Computed values

Q: What does r2SCAN+rVV10 give for Mn$_2$RuTe$_6$ (space group P$\bar{3}$1m)?
A: The Ru quadrupolar coupling magnitude is 7.56 MHz, the position of the highest-frequency peak in the ruthenium NQR spectrum is 2.27 MHz, the tellurium electric field gradient (V$_{zz}$) is -8.96 ×10²¹ V/m² and the EFG asymmetry parameter η at the Te site is 0.38.

Q: What does r²SCAN give for Na$_2$Mg$_2$F$_7$ (space group Fd$\bar{3}$m)?
A: The Mg quadrupolar coupling magnitude is 3.17 MHz and the position of the highest-frequency peak in the magnesium NQR spectrum is 0.951 MHz.